{"formula": "rhombohedral Li2PbMgCl6", "sg": "No. 146", "xc": "r2SCAN", "E(VB) − E(VB−1) [eV]": 0.60}
{"formula": "triclinic C15H11NO2S6", "sg": "No. 2", "xc": "r2SCAN+rVV10", "E(VB) − E(VB−1) [eV]": 0.10}
{"formula": "monoclinic FrAgAu2S2", "sg": "No. 12", "xc": "r2SCAN+rVV10", "E(VB) − E(VB−1) [eV]": 0.62}
{"formula": "orthorhombic Ag8SiTe6", "sg": "No. 31", "xc": "r2SCAN+rVV10", "E(VB) − E(VB−1) [eV]": 0.00}
{"formula": "K2Sr3Br8", "sg": "C2/m", "xc": "r2SCAN+rVV10", "E(VB) − E(VB−1) [eV]": 0.00}
{"formula": "tetragonal Cs2Rb5Au3O2", "sg": "No. 139", "xc": "r2SCAN", "E(VB) − E(VB−1) [eV]": 0.00}
{"formula": "orthorhombic aluminium monosulfide (AlS)", "sg": "No. 58", "xc": "r2SCAN", "E(VB) − E(VB−1) [eV]": 0.93}
{"formula": "Tl5ICl4", "sg": "C2/m", "xc": "r2SCAN+rVV10", "E(VB) − E(VB−1) [eV]": 0.49}
{"formula": "orthorhombic CuSbOSe", "sg": "No. 26", "xc": "r2SCAN", "E(VB) − E(VB−1) [eV]": 0.26}
{"formula": "tetragonal barium ditelluride (BaTe2)", "sg": "No. 140", "xc": "r2SCAN+rVV10", "E(VB) − E(VB−1) [eV]": 1.07}
{"formula": "orthorhombic BaReO4Cl", "sg": "No. 31", "xc": "r2SCAN", "E(VB) − E(VB−1) [eV]": 0.10}
{"formula": "K4YAc3O8", "sg": "R-3m", "xc": "r2SCAN", "E(VB) − E(VB−1) [eV]": 0.00}